Computed values

## tetragonal Zr₂Ag in I4/mmm, no. 139, (001) surface plane, 6.0 Å film
EAM (force field) results
surface energy per unit area: 1.95 J/m2

## trigonal AgIn₂ in P-3m1, no. 164, (10-11) surface plane, 5.4 Å film
PBE results
surface energy per unit area: 0.50 J/m2

## γ-lithium aluminate, (001) surface plane, 7.9 Å film
LAK results
remark: doubtful: it includes the strain energy of another functional's geometry
surface energy per unit area: 1.83 J/m2

## trigonal CdZnSe₂ in P3m1, no. 156, (11-20) surface plane, 4.2 Å film
PBEsol results
remark: doubtful: it includes the strain energy of another functional's geometry
surface energy per unit area: 0.26 J/m2

## cubic CoPd₃ in Pm-3m, no. 221, (111) surface plane, 4.5 Å film
r²SCAN+rVV10 results
remark: doubtful: it includes the strain energy of another functional's geometry
surface energy per unit area: 1.70 J/m2

## δ-titanium hydride in Fm-3m, no. 225, (110) surface plane, 7.7 Å film
RPBE results
remark: doubtful: it includes the strain energy of another functional's geometry
surface energy per unit area: 1.58 J/m2

## delta-AuSn in P6₃/mmc, no. 194, (11-20) surface plane, 4.3 Å film
PW91 results
remark: doubtful: it includes the strain energy of another functional's geometry
surface energy per unit area: 0.50 J/m2

## Nb2O5 in Pmmn, (010) surface, 13.0 Å film
PBE results
surface energy per unit area: 0.58 J/m2

## B20 PtAl in P2₁3, no. 198, (110) surface plane, 10.4 Å film
PW91 results
remark: doubtful: it includes the strain energy of another functional's geometry
surface energy per unit area: 1.81 J/m2

## HfWO4 in P21, (001) surface, 5.2 Å film
PBE results
surface energy per unit area: 1.98 J/m2

## ZrTiO4 in Pmma, (100) surface, 5.8 Å film
r2SCAN results
surface energy per unit area: 0.93 J/m2

## monoclinic Nb₄CN in P2₁/m, no. 11, (010) surface plane, 6.2 Å film
r²SCAN+rVV10 results
remark: doubtful: it includes the strain energy of another functional's geometry
surface energy per unit area: 3.30 J/m2

## Mn in Fm-3m, (110) surface, 16.1 Å film
WC results
remark: doubtful: it includes the strain energy of another functional's geometry
surface energy per unit area: 3.33 J/m2

## trigonal SrAl₂Si₂ in P-3m1, no. 164, (11-20) surface plane, 6.3 Å film
MACE-MPA-0 (machine-learned potential) results
surface energy per unit area: 0.87 J/m2

## PaSb2 in P4/nmm, (100) surface, 10.7 Å film
PBEsol results
surface energy per unit area: 1.20 J/m2

## monoclinic Cu₂InAlO₄ in C2/m, no. 12, (010) surface plane, 7.5 Å film
SevenNet-l3i5+D3(BJ) (machine-learned potential) results
surface energy per unit area: 1.09 J/m2